Calculated properties

1. B8P7N (P3m1, no. 156): DFT-LDA (remark: doubtful: it includes the strain energy of another functional's geometry) formation energy -0.44 eV/atom
2. Hg4TeSe3 (P-43m): PET-OMAD-S (machine-learned potential) formation energy -0.18 eV/atom
3. Al3N2Sb (P3m1, no. 156): DFT (PBE) formation energy -0.73 eV/atom
4. φ-AgIn2 (I4/mcm): r2SCAN meta-GGA formation energy -0.04 eV/atom